Computed values

bromellite (BeO), (H_i–F_O) defect complex, charge -2, Cs symmetry, local vibrational mode: the 3rd highest of 3 by RPBE at r2SCAN's lattice → harmonic wavenumber (104-site cell, one k-point) 1597 cm-1